Simulation summary

| Crystal | Symmetry | Theory | Debye temperature from elastic constants [K] |
|---|---|---|---|
| orthorhombic Pd₃Au₃Cu₂ | Immm, orthorhombic | DFT-PBEsol | 266.8 |
| Ba2Sr2Se3Te | Pmmm | DFT-PBEsol | 222.1 |
| rhombohedral Hf₂ZnC | R3̄m, rhombohedral | DFT-PBEsol | 346.5 |
| monoclinic Au₄Cu₂Li₃ | C2/m, monoclinic | PET-OMAD-S (machine-learned potential) | 231.3 |